{"compound": "BePbP₂", "space_group": "I-42d", "method": "G0W0@r2SCAN", "calculated G0W0 band gap [eV]": 0.80}
{"compound": "Cs₂SiSe₄", "space_group": "C2/m", "method": "DFT-HSE06", "calculated E_g^dir [eV]": 2.90, "bandgap calculated with spin–orbit coupling (SOC) [eV]": 2.85}